Simulation summary

| formula | space group | system | experimental value | functional | remark | result |
|---|---|---|---|---|---|---|
| antifluorite disodium selenide | - | pressure: 1 GPa | - | TASK | - | hole effective mass (harmonic mean over directions) 1.234 mₑ |
| zinc-blende aluminium phosphide | F$\bar{4}$3m, #216 | pressure: 1.5 GPa | - | r2SCAN | - | hole effective mass (harmonic mean over directions) 0.362 mₑ |
| rhombohedral ordered In$_{0.75}$Al$_{0.25}$N | R$\bar{3}$m, #166 | - | - | rev-vdW-DF2 | doubtful | hole effective mass (harmonic mean over directions) 0.673 mₑ |
| Mg2ZnO3 | I4/mmm | +1.5% biaxial strain in the (001) plane | - | PBEsol | - | hole effective mass (harmonic mean over directions) 0.871 mₑ; G$_{VRH}$ 98.25 GPa; E$_{Hill}$ 243.1 GPa; C11 279.4 GPa; C12 49.07 GPa |
| zinc-blende ZnS | F-43m | -3% biaxial strain in the (001) plane | unstrained ZnS (zincblende, F-43m): hole mass = 0.59 m_e (300 K) | TPSS | - | hole effective mass (harmonic mean over directions) 0.384 mₑ; energy relative to the unstrained structure 14.17 meV/atom; average in-plane stress (tensile positive) -2.799 GPa |
| wurtzite ZnO | P63mc | - | hole mass = 0.59 m_e (wurtzite) | WC | - | hole effective mass (harmonic mean over directions) 0.455 mₑ |
| LiNCO | R3m | - | - | r2SCAN | doubtful | hole effective mass (harmonic mean over directions) 1.999 mₑ |
| antifluorite dilithium telluride | - | +1.2% strain applied along the [111] axis | - | LDA | - | hole effective mass (harmonic mean over directions) 0.452 mₑ |
| tetragonal InBN$_2$ | P$\bar{4}$m2, #115 | - | - | PBE | - | hole effective mass (harmonic mean over directions) 0.283 mₑ |
| tetragonal YScInN$_3$ | I4mm, #107 | - | - | PBEsol | - | hole effective mass (harmonic mean over directions) 0.375 mₑ; G$_{VRH}$ 110.8 GPa; E$_{Hill}$ 275.3 GPa; C11 345.7 GPa; C12 75.75 GPa |
| trigonal GaAlBP$_3$ | P3m1, #156 | - | - | PBEsol | - | hole effective mass (harmonic mean over directions) 0.274 mₑ; G$_{VRH}$ 60.15 GPa; E$_{Hill}$ 150.1 GPa; C11 174.0 GPa; C12 51.90 GPa |
| rhombohedral HfSiC$_2$ | R3m, #160 | biaxially strained by -1.2% in the (0001) plane | - | PBE | doubtful | hole effective mass (harmonic mean over directions) 1.200 mₑ |
| rock-salt barium monotelluride | Fm$\bar{3}$m, #225 | biaxially strained by +1% in the (001) plane | - | revPBE | - | hole effective mass (harmonic mean over directions) 0.293 mₑ |
| B3 beryllium sulphide | - | - | - | PBEsol | - | hole effective mass (harmonic mean over directions) 0.452 mₑ; G$_{VRH}$ 65.97 GPa; E$_{Hill}$ 161.2 GPa; C11 159.5 GPa; C12 65.16 GPa |
| trigonal ordered Mg$_{0.5}$Zn$_{0.5}$Se | P3m1, #156 | biaxially strained by -1% in the (0001) plane | - | PBE | - | hole effective mass (harmonic mean over directions) 0.347 mₑ |
| cristobalite-type BAsO4 | I-4 | at 2.5 GPa | - | LDA | doubtful | hole effective mass (harmonic mean over directions) 2.257 mₑ |
| orthorhombic Sc$_2$GaN$_3$ | Immm, #71 | - | - | PBE | - | hole effective mass (harmonic mean over directions) 0.438 mₑ |
| alpha-germanium monotelluride | R3m, #160 | biaxially strained by +1% in the (0001) plane | GeTe (R3m): hole mass = 0.3 m_e (2e+20 carriers per cm³, density-of-states) | GLLB-SC | - | hole effective mass (harmonic mean over directions) 0.235 mₑ |
| zinc-blende AlAs | F-43m | +0.8% biaxial strain in the (111) plane | - | PBE | - | hole effective mass (harmonic mean over directions) 0.234 mₑ |
| rhombohedral InAlO$_3$ | R3m, #160 | biaxially strained by +2.4% in the (0001) plane | - | PW91 | doubtful | hole effective mass (harmonic mean over directions) 1.727 mₑ |
| tetragonal ordered Mg$_{0.5}$Zn$_{0.5}$Te | P$\bar{4}$m2, #115 | - | - | MS2 | - | hole effective mass (harmonic mean over directions) 0.327 mₑ |
| 3R-silver indium oxide | - | - | - | PBE | doubtful: the gap is so narrow that the bands may be inverted | hole effective mass (harmonic mean over directions) 1.494 mₑ |
| trigonal ZrSiC$_2$ | P3m1, #156 | +2.4% strain applied along the [11$\bar{2}$0] axis | - | r2SCAN | doubtful | hole effective mass (harmonic mean over directions) 0.339 mₑ |
| rhombohedral ScYN$_2$ | R3m, #160 | - | - | MS2 | doubtful | hole effective mass (harmonic mean over directions) 1.631 mₑ |